First-principles data

At the harmonic transition-state theory on RPBE//rev-vdW-DF2 level, the surface reaction NH3(ads) → NH2(ads) + H(ads) on Rh(211) precovered with 1.7 ethylcyclopentadienyl groups per nm² (in-plane cell area 1.78 nm²) (remark: any barrier to entering the layer is left out) shows a log10 of the reaction probability per collision from the gas (300 °C, if the layer doesn't block it) of -8.2.
According to DD-r2SCAN, a N–Na defect pair (N_O–Na_i) in quartz (SiO2) in #154 (charge-state-specific ground-state geometry) (remark: the supercell may bias an open shell's anisotropy; not checked against measurements) has a slope of the formation energy with tensile biaxial strain in the (001) plane (charge +1, Fermi level at the valence band top) of -94 meV/%, a slope of the formation energy with tensile strain under uniaxial stress along [100] (charge +1, Fermi level at the valence band top, minimum over orientations) of -76 meV/% and a slope of the formation energy with tensile strain under uniaxial stress along [100] (charge +1, Fermi level at the valence band top, maximum over orientations) of 1 meV/%.
At the DFT (r2SCAN) level, Ir migration by the interstitial mechanism in Nb4N3 in I4/mmm shows a Bader charge of Ir (at the transition state) of -1.50 e, a magnetic moment of Ir (at the transition state) of 0 μB, a relaxation volume (at the transition state) of 24.1 Å³, a shortest Ir-Nb distance (at the transition state) of 2.33 Å and a shortest Ir-N distance (at the transition state) of 3.00 Å.
At the hybrid DFT (HSE06) level, interstitial H near the interface of SiO2 on GaN(1-100) (5.3 Å into the GaN from interface 1, bonded to 1 N at charge +1, bonded to 3 Ga at charge -1) (remark: one site in one model; its depth differs with its charge; this method missed its lab check) shows a transition level above valence band of GaN (+1/-1) of 2.78 eV, a transition level below conduction band of GaN (+1/-1) of 0.43 eV, a transition level above valence band of amorphous SiO2 (+1/-1) of 3.67 eV and a transition level below conduction band of amorphous SiO2 (+1/-1) of 3.80 eV.
According to rev-vdW-DF2, Co at the coincidence interface of Ir(111) with two sheets of graphene (1 solute per 0.83 nm², 13:16 surface-cell coincidence, twist 13.9°, graphene strain -0.5% and -0.5%) (remark: not checked against measurements; an idealized interface, with no sites tried inside the graphene) has a segregation energy from a substitutional site in bulk Ir (negative if bound) (most stable site) of -0.21 eV.
At the DD-PBE0 on HSE06 geometries level, an As–S defect pair (AsSi–SSi) in Si (0 charge state, S = 1/2, symmetry close to Cs) (remark: the cell is far too small for this state) shows a net spin on all the As atoms of 0.01 electrons, a net spin on all the S atoms of 0.03 electrons and a net spin on all the Si atoms of 0.96 electrons.
At the DFT (r2SCAN) level, an O atom (bonded to 3 Zn; to 1 Ga and 3 Zn without the defect; 2.87 Å from the defect) at an O vacancy with one H 3.0 Å away (charge -1; as H on metal; the missing O was bonded to 2 Ga and 2 Zn; the metals nearest to the vacant site are Ga at 1.1 Å, Ga at 1.7 Å, Zn at 2.5 Å, Ga at 3.2 Å and Zn at 3.4 Å) in amorphous gallium zinc oxide with an atomic Ga:Zn ratio of 2:1 (remark: not checked against measurements; a learned potential made the glass; metals trap two of the electrons; includes a lasting rearrangement of the glass; without the cell's charged background, about 0.2 eV higher per unit of positive charge; with the core hole its sign may differ) shows an initial-state O 1s binding-energy shift (relative to its element's mean in the defect-free film) of -1.18 eV and an initial-state O 1s binding-energy shift (relative to the same atom without the defect) of -0.56 eV.
At the r2SCAN-D4/SMD//B3LYP-D4 level, the aqueous-phase hydrolysis of the Si-O linkage by H3O⁺ in the Si(OSiH3)(OH)2-OSiH3 cluster representing SiO2 (A-type (associative) path, +1 explicit H2O, 1 M etchant) (remark: this method missed its lab check; with so few waters the barrier may be far off) shows a Gibbs energy barrier at 25 °C (largest rise from the reactants or any minimum reached first) of 83.3 kJ/mol and a log10 of the Eyring rate per bond in s⁻¹ (25 °C, 1 mol/L of etchant) of -1.8.
According to DFT (r2SCAN), an O atom (bonded to 1 In, 1 Ga and 2 Zn; 3.07 Å from the defect) at an O vacancy holding one H (charge +1; as H on metal; the missing O was bonded to 2 In and 1 Ga; nearest metals In at 1.9 Å, In at 2.1 Å, Ga at 2.8 Å, Zn at 3.3 Å and Ga at 3.4 Å) in amorphous oxide with a metal composition of In:Ga:Zn = 1:3:2 (remark: not checked against measurements; a learned potential made the glass; without the cell's charged background, about 0.2 eV higher per unit of positive charge; with the core hole its sign may differ) has an initial-state O 1s binding-energy shift (relative to its element's mean in the defect-free film) of 0.36 eV and an initial-state O 1s binding-energy shift (relative to the same atom without the defect) of 0.12 eV.
At the ωB97M-V//ωB97X-D3(BJ) level, an intermediate in the gas-phase ligand-exchange reaction CuI + TiCl4 → CuCl + TiCl3I (spin singlet, original and newly formed bonds coexisting) (remark: not checked against measurements) shows an enthalpy at 298 K relative to the separated reactants of -43.9 kJ/mol.
At the HSE06-D3(BJ)//r2SCAN+rVV10 level, the reaction La* + F* + Htfac(g) → La(tfac)* + HF(g) (tfac = trifluoroacetylacetonate) at a top La atom (originally bonded to 9 F) on LaF3 surface with (0001) orientation (surface area of 1.33 nm² per cell) (remark: not checked against measurements) shows a reaction energy of the ligand's uptake of -0.27 eV.
At the HSE06 on r2SCAN geometries level, cubic BaF2 in #225 (CaF2-type, under uniaxial tensile stress along [111]) (remark: the same calculation in r2SCAN missed its lab check) shows an ideal tensile strength (estimated at r2SCAN's peak strain) of 5.14 GPa.
At the PBEsol ΔSCF on r2SCAN+rVV10 geometries level, a C atom (in a molecule with no bond to the surface; bonded to 3 H and C) of intact adsorbed Si(nPr)(OMe)3 on (0001) face of beta-Si3N4 bearing 6.0 NH2 and 6.0 NH species per square nanometre (θ = 0.67 nm⁻²) (remark: its lab check passed, but had no case like this) shows a core-level C 1s binding energy (from the vacuum level of the adsorbate-free surface, calibrated to one measured line) of 289.35 eV.
According to hybrid DFT (HSE06), Ru at an interstitial site (Ru_i) in bixbyite La2O3 (remark: a lower state may be missing; this method missed its lab check on levels) has a zero phonon line (electron capture at charge +3) of 3.13 eV, a relaxation energy (electron capture at charge +3) of 0.97 eV, a mean phonon energy (electron capture at charge +3) of 52 meV, a lower bound on the Huang Rhys factor (electron capture at charge +3) of 18.7, a classical barrier to nonradiative capture (electron capture at charge +3) of 1.20 eV and an emission peak if radiative (electron capture at charge +3) of 2.16 eV.
At the rev-vdW-DF2 level, the band of the antisymmetric Al-N stretch of NH bonded to three Al (one mode per cell) at the reacting site after the step O-H* + HfCl4 → O-HfCl3* + HCl on (10-10) surface of AlN with one OH group bonded to each outermost aluminum and one hydrogen atom to each outermost nitrogen (in-plane cell area of 0.9 nm²) (remark: not checked against measurements; the product may have lower forms) shows an infrared intensity (per cell, field normal to the surface) of 0.1 km/mol.
At the harmonic transition-state theory on rev-vdW-DF2 level, RhCl3* dissociation to RhCl2* + Cl* on the Al/Rh termination of RhAl(110), Cl-precovered at 5.9 nm⁻² (in-plane cell area 1.01 nm²) (remark: this method missed its lab check on clean surfaces' barriers; the saddle has no imaginary mode on a rigid slab; any barrier to entering the layer is left out; may be too fast, as any rise to the separated fragments isn't counted) shows a log10 of the reaction probability per collision from the gas (300 °C, if the layer doesn't block it) of 0.0.
At the PBEsol on r2SCAN geometries level, Pd in solid solution in cubic CoSi2 in #225 (rich limits from the elemental reference phases or the onset of spontaneous vacancy formation, neglecting secondary compound phases) (remark: the same calculation in r2SCAN missed its lab check; this route is in doubt) shows an equilibrium activation energy of diffusion by Si vacancies, from its most stable site (Co-rich) of 3.42 eV and an equilibrium activation energy of diffusion by Si vacancies, from its most stable site (Si-rich) of 5.96 eV.
At the DFT (r2SCAN) level, substitutional Ag on the Ti site (AgTi) in tetragonal TiBaO3 in #99 (remark: the perfect host is probably unstable at 0 K; the spin is unsure) shows a unpaired electrons (charge +1) of 0.0, a unpaired electrons (charge 0) of 1, a unpaired electrons (charge -2) of 1, a unpaired electrons (charge -3) of 0.0, a local moment on the Ag atom (charge 0, in its PAW sphere) of 0.28 μB and a local moment on the Ag atom (charge -2, in its PAW sphere) of 0.47 μB.
At the BEEF-vdW on rev-vdW-DF2 geometries level, an ordered monolayer of the phosphonic acid C18H39O3P (R-PO(OH)2 → RPO3H* + H*, R = octadecyl, H* on a surface anion) on uncovered (110) surface of GeO2 with the rutile structure (surface density 2.8 molecules per nm², 1 in each cell) (remark: this kind of calculation missed its lab check; sensitive to the slab's thickness; such changes were mostly too negative) shows a change in work function on coating (the step in the vacuum level, with no band bending) of -2.33 eV.
At the DFT (r2SCAN) level, interstitial C near the interface of nitrided SiO2 on the polar faces of 4H-SiC (0.6 Å into the amorphous SiO2 from interface 2, the C face, (000-1), of 4H-SiC against nitrided SiO2, bonded to 2 C at charge +2, bonded to 1 C + 3 Si at charge -2) (remark: one site in one model; one charge is only metastable; includes a wider rearrangement of the stack; its rebonding leaves an atom further out short of a bond; the defect moves or rebonds away from this site; not converged with the cell's size; its depth differs with its charge; the same calculation in HSE06 missed its lab check) shows a transition level above valence band of 4H-SiC (0/-1) of 3.47 eV.
According to r2SCAN on r2SCAN+rVV10 geometries, a Zr atom (in C9H17N2Zr; bonded to 2 N and 5 C, and to O of the surface) of the adsorbed product of the step O-H* + ZrCp(NMe2)3 → O-Zr(C5H5)(NMe2)2* + HNMe2 on α-Al2O3(0001) after hydroxylation, with 5.1 OH/nm² in terminal and 5.1 OH/nm² in bridging positions (θ = 0.73 nm⁻²) (remark: the product may have lower forms) has a Bader charge of Zr (ground state) of 2.29 e, a Bader charge of Zr (with the core hole, counting its charge) of 2.17 e and an adsorbate's gain of Bader electrons with the core hole (which overstates the charge transfer) of 0.14.
According to r2SCAN-D4//ωB97X-D3(BJ), the gas-phase protolysis Sc(Me-amd)Cp2 + HCOOH → Sc(Me-amd)(HCOO)Cp + CpH (Me-amd: N,N'-dimethylacetamidinate) (remark: the same calculation in ωB97M-V missed its lab check on transition metals' reaction enthalpies) has a reaction enthalpy at 298 K of -40.6 kJ/mol.
According to PBE0-D3(BJ)/SMD//B3LYP-D4 with 12 explicit outer waters, the reaction of [Ge(OH)6]²⁻ with C6H6O in water to give [Ge(C6H5O)(OH)5]²⁻ and H2O (ligand, in any protonation state: phenolate) (remark: not checked against measurements, and ωB97M-V/SMD's mean absolute error on binding constants is 2.5 log units) has a log10 of the equilibrium constant at 25 °C of 1.5.
At the optB88-vdW//rev-vdW-DF2 level, the reaction H2O* → OH* + H* on Ir(111) precovered with 1.9 (MeCp) per nm² (1.61 nm² cell) (remark: the same calculation in rev-vdW-DF2 missed its lab check on clean surfaces' barriers; any barrier to entering the layer is left out) shows an energy of the transition state relative to the gas-phase reactant of 0.28 eV.